Calculated properties

1. Al- and V-codoped o-Hf0.5Zr0.5O2 (Pca2₁), Al at 9.38% and V at 9.38% of the cation sublattice, mechanically free, single Hf13Zr13Al3V3O64 SQS, monodomain, long axis as 1, polarization as 3, sign of P taken from the fluorite reference: LDA (remark: not checked against measurements) piezoelectric stress constant e31 -1.78 C m⁻², piezoelectric stress constant e32 -2.33 C m⁻², piezoelectric stress constant e15 -0.38 C m⁻², piezoelectric stress constant e24 0.74 C m⁻²